Simulation summary

Q: What does r²SCAN+rVV10 give for the removal of one surface atom as GaF3(g) on F-covered GaAs(110) at a coverage of 5.9 F atoms/nm², starting from the clean surface (surface unit cell of 1.35 nm²) (remark: not checked against measurements; a rebuilt layer, which a real surface needn't reach; an upper bound)?
A: The removal energy (at the easiest site found, with any ligands taken from the surface) is 4.71 eV.

Task: estimate the RPBE//r²SCAN+rVV10 result for the removal of one surface atom as SiBr3(g) on HBr adsorbed on clean Si(100)-p(2×2) with tilted dimers, 6.8 molecules nm⁻² (surface unit cell of 1.18 nm²) (remark: not checked against measurements; a rebuilt layer, which a real surface needn't reach; an upper bound).
Answer: removal energy (at the easiest site found, with any ligands taken from the surface) 1.85 eV

Task: estimate the RPBE//r²SCAN+rVV10 result for the removal of one surface atom as Ag(g) on bare Ag(111) following sulfur adsorption, 1.2 × 10¹⁴ cm⁻² S added (surface unit cell of 0.86 nm²) (remark: not checked against measurements; an upper bound).
Answer: removal energy (at the easiest site found, with any ligands taken from the surface) 2.20 eV

Task: estimate the r²SCAN+rVV10 result for the removal of one surface atom as GeCl4(g) on monolayer H-terminated Ge(110) (one H per top Ge atom) after adsorbing 4.4 HCl molecules per nm² (surface unit cell of 1.36 nm²) (remark: not checked against measurements; a rebuilt layer, which a real surface needn't reach; an upper bound).
Answer: removal energy (at the easiest site found, with any ligands taken from the surface) 2.13 eV

Task: estimate the HSE06//r²SCAN+rVV10 result for the removal of one surface atom as H2O(g) on surface obtained by adsorbing 1.6 HF per nm² on the bare (001) face of anatase TiO$_{2}$ (surface unit cell of 1.28 nm²) (remark: not checked against measurements; a rebuilt layer, which a real surface needn't reach; an upper bound; the starting surface has a lower form).
Answer: removal energy (at the easiest site found, with any ligands taken from the surface) 2.69 eV